Within r²SCAN, Ir4Ge5 (space group P-4c2) is found to have a me* in the ab plane of 0.70 mₑ and a me*[001] of 0.46 mₑ.

Within r2SCAN+rVV10, KTlAgCl6 (space group C2) is found to have an energy above the convex hull of 34 meV/atom, a crystal binding energy relative to isolated atoms of 2.71 eV/atom, a calculated density of 3.62 g/cm3 and a formation energy with SOC of -1.110 eV/atom.